Calculations on a freestanding 0.67-nm-thick (110)-oriented thin film of wolfram (Im-3m) (3 atomic layers, with 7 H atoms/nm² adsorbed in an ordered layer on the top face) with DFT-r2SCAN (remark: not checked against measurements) yield a hydrogen adsorption energy ΔE$_{ads}$ per adatom (referenced to ½ H$_2$, negative if favorable, without zero-point correction) of -0.86 eV. With PBEsol on rescaled r2SCAN geometries, we obtain for a freestanding 2.95-nm-thick (110)-oriented thin film of ruthenium monoaluminide (Pm-3m) (14 atomic layers, with 7.9 H atoms/nm² adsorbed in an ordered layer on the top face) (remark: not checked against measurements) a hydrogen adsorption energy ΔE$_{ads}$ per adatom (referenced to ½ H$_2$, negative if favorable, without zero-point correction) of -0.92 eV. With DFT-r2SCAN, we obtain for a freestanding 1.24-nm-thick (111)-oriented thin film of copper (Fm-3m) (6 atomic layers, with 9 H atoms/nm² adsorbed in an ordered layer on the top face) (remark: not checked against measurements) a hydrogen adsorption energy ΔE$_{ads}$ per adatom (referenced to ½ H$_2$, negative if favorable, without zero-point correction) of -0.27 eV. With RPBE on rescaled r2SCAN geometries, we obtain for a freestanding 0.72-nm-thick (100)-oriented thin film of nickel monoaluminide (Pm-3m) (5 atomic layers, both faces Al-terminated, with 6.1 H atoms/nm² adsorbed in an ordered layer on the top face) (remark: not checked against measurements) a hydrogen adsorption energy ΔE$_{ads}$ per adatom (referenced to ½ H$_2$, negative if favorable, without zero-point correction) of -0.40 eV.